Calculated properties

* 1T-PdSe2 [No. 164]: LDA E_form -0.35 eV atom⁻¹
* vacancy-ordered double perovskite Cs2SnCl6 [No. 225], +1.5% equibiaxial strain in (001), other strain components zero: PBEsol E(ε) − E(0) 0.925 meV/atom, avg. in-plane stress (+ = tension) 0.325 GPa
* ScHF [No. 216]: SevenNet-0 (machine-learned potential) C11 61.85 GPa, C12 59.23 GPa, C44 -1011 GPa
* Cs4PbSnSe6 [Cm]: LDA E_form -0.93 eV atom⁻¹
* HfMo2C2Si [No. 156]: r2SCAN DOS near EF (about ±0.2 eV) 0.742 states/eV per atom
* ordered Ge0.2Si0.8 [No. 12], ε_[010] = +3%, uniaxial: SevenNet-l3i5 (machine-learned potential) mean atomic volume 21.3 Å3/atom
* Al2NP [No. 160], +1.5% equibiaxial strain in (0001), other strain components zero: PBE mean NN distance 2.056 Å, minimum first-shell distance around N 1.918 Å, longest N–neighbour distance in the first coordination sphere 2.108 Å
* Li2ZrMoO6 [No. 146], shear strain of +4.5% between the [11-20] and [0001] directions: PET-OMat-S (machine-learned potential) E(ε) − E(0) 3.960 meV/atom, shear stress 2.657 GPa
* HgInAlTe4 [No. 82]: PBEsol+D3(BJ) (remark: doubtful: it includes the strain energy of another functional's geometry) E_form -0.23 eV atom⁻¹
* NaCuI2 [No. 166]: r2SCAN+rVV10 mean atomic volume 27.3 Å3/atom
* rock-salt AgCl [Fm-3m], +3% biaxial strain in the (110) plane, other dimensions held: PBE E(ε) − E(0) 8.040 meV/atom, avg. in-plane stress (+ = tension) 2.292 GPa
* ordered In0.5GaAl0.5O3 [No. 8]: MACE-MPA-0 (machine-learned potential) (remark: without LO-TO splitting) highest phonon wavenumber at q = 0 (without LO–TO splitting) 706 1/cm